DFT results

PBE+D3(BJ) gives SeO2 (selenium dioxide) (space group Pmc21, no. 26) (+2% biaxial strain in (001), no Poisson relaxation) a mean nearest-neighbour (NN) spacing of 1.705 Å, a minimum first-shell distance around Se of 1.636 Å and a largest Se–ligand distance in the first coordination shell of 1.846 Å.
PBEsol gives rutile hafnia a D_calc of 9.389 g/cm³, a mean nearest-neighbour (NN) spacing of 2.080 Å, a lattice parameter a of 4.820 Å, a c lattice constant of 3.205 Å and a mean bond length between the Hf site and its 6 nearest neighbours of 2.081 Å. Experiment gives HfO2 (tetragonal, P42/nmc) a density of 10.01 g/cm³ (theoretical density).
vdW-DF2 predicts that Li2PdAl (space group F-43m) has a density of states at the Fermi level of 0.394 states/eV per atom and an average Fermi velocity of 8.160 10⁵ m/s.
PBEsol predicts that a sheet of GaSbSe3 has a work function of 5.20 eV.
BLYP gives ScBiGa2O6 (space group R3, no. 146) a me* of 0.79 mₑ.
r2SCAN gives VMnB4 (space group Pmmm) a near-Fermi-level density of states (DOS, window half-width ≈ 0.4 eV) of 0.357 states/eV per atom and a highest spin moment of any atom of 2.165 μB.
SevenNet-l3i5 (machine-learned potential) gives RbNaSe (space group F-43m, no. 216) an average volume per atom of 36.5 Å³ per atom.
vdW-DF gives KLaHf2O6 (space group I-42m, no. 121) an average volume per atom of 14.3 Å³ per atom.
PBEsol0 gives La3NaAu2O6 (space group C2/m, no. 12) a calculated band gap of 4.70 eV.
PBEsol predicts that ordered Hf0.5Ti0.5 (space group R-3m, no. 166) has a formation energy per atom of 0.12 eV/atom.
r2SCAN predicts that a sheet of ZrS2 (+2% biaxial strain in its plane) has a frequency of the lowest Γ-point optical mode (negative values denote imaginary frequencies) of 148.3 cm^-1.
PBE+D3(BJ) predicts that In3GaTeSe3 (space group P3m1, no. 156) (+1.5% shear deformation between [11-20] and [1-100]) (remark: doubtful: the gap is so narrow that the bands may be crossed or inverted) has a calculated band gap of 0.08 eV.
RPBE gives HfSi2N4 (space group I-42d, no. 122) an average volume per atom of 10.8 Å³ per atom.
PBEsol gives PbSi7 (space group Pm, no. 6) (lattice fixed to that of GeSi7) a near-Fermi-level density of states (DOS, window half-width ≈ 0.2 eV) of 0.102 states/eV per atom.
PBE+D3(BJ) predicts that 2H-SiC (space group P63mc) (+1.5% biaxial strain in the (0001) plane) has a strain energy of 8.586 meV/atom and an average in-plane stress (σxx + σyy)/2 (tensile > 0) of 8.671 GPa.
PBE0 predicts that Pb3Sn2S2Se3 (space group R3m, no. 160) (remark: doubtful: the step to a band edge, which was taken from another method's bands, may not hold here) has a calculated band gap of 0.58 eV.